First-principles data

At the DFT (PBEsol) level, ordered In₀.₂₅Al₀.₇₅P (No. 139) shows a calculated bandgap energy of 0.00 eV.
According to PET-OMat-S (machine-learned potential), NiPtCuAl₅ (No. 99) has a formation energy per atom of -0.44 eV atom⁻¹.
According to PBEsol+SOC, a 2D sheet of LaI₃ has an ionization potential (IP) of 5.71 eV.
According to mTASK, BaSr₃SeTe₃ (No. 38) ((010) in-plane biaxial strain of +2%) has a hole effective mass (harmonic mean over directions) of 0.567 m_0.
According to DFT (PBEsol), NbIrCu₄ (No. 216) has a formation energy per atom of -0.14 eV atom⁻¹.
At the TM level, Sb₂S₃ (No. 167) shows a median of the energy distribution of optical transitions of 3.787 eV.
At the MS0 level, anti-CdI2-type Ti₂O (-1% uniaxial strain parallel to [11̄00]) shows a density of electronic states g(E) within roughly 0.2 eV on either side of the Fermi level of 0.324 states/eV per atom, an average electron speed at the Fermi level of 4.361 10⁵ m/s, an energy relative to the unstrained structure of 1.229 meV per atom and a uniaxial stress (+ tensile, − compressive) of -3.467 GPa.
At the TASK level, Li₂AgF₃ (No. 164) (remark: doubtful) shows a hole effective mass (harmonic mean over directions) of 3.951 m_0.
According to DFT-LDA, TiMoNiAl5 (Pmm2) has a calculated bandgap energy of 0.00 eV.
At the DFT (r2SCAN) level, La₂Zn₃In₅ (No. 5) shows a density of electronic states g(E) within roughly 0.2 eV on either side of the Fermi level of 0.242 states/eV per atom.
At the optB88-vdW level, IrRhSi₂ (No. 11) ((010) in-plane biaxial strain of -0.5%) shows a calculated bandgap energy of 0.00 eV.
According to DFT (PBEsol), beta-BBO (BaB₂O₄) (ε = +2% along [0001], all other strain components zero) (remark: without LO-TO splitting) has a highest-frequency Γ mode without LO–TO splitting of 1515 cm-1.
At the hybrid DFT (HSE06) level, AuRhGeS₄ (No. 74) ((100) in-plane biaxial strain of -2.25%) shows an a-axis length of 7.293 Å, a lattice parameter b of 7.051 Å, a unit cell dimension c of 9.740 Å, a theoretical density of 6.641 g/cc, an average nearest-neighbor distance of 2.349 Å and a shortest bond length from Au to its first coordination sphere of 2.385 Å.
At the r2SCAN+D3(BJ) level, C₈H₇BrO₂ (No. 2) (at a pressure of 4 GPa) shows a softest optical mode frequency at q = 0 (negative if unstable) of 63.92 cm-1.
At the RPA@r2SCAN level, Cr₂PdB₂ (No. 71) (remark: not the ground state; doubtful) shows a formation energy per atom of -0.15 eV atom⁻¹.
According to optPBE-vdW, TlPbIBr2 (Cmc21) (on the lattice of CsPbIBr2) (remark: doubtful) has an electron band mass of 0.48 m_0.